formula, space group, system, method, result
cubic ZnCdCs2F6, No. 225, -, r2SCAN meta-GGA, max. Γ phonon freq. (computed cell) 453.3 cm⁻¹
triclinic AlSb3Nb4O16, No. 1, -, r2SCAN meta-GGA, mean atomic volume 14.0 Å³ per atom
orthorhombic Ca2BaS3, No. 71, -, r2SCAN meta-GGA, calculated Eg (direct) 2.793 eV
monoclinic CoTe5, No. 10, at p = 3 GPa, PET-OMat-S (machine-learned potential), mean atomic volume 27.1 Å³ per atom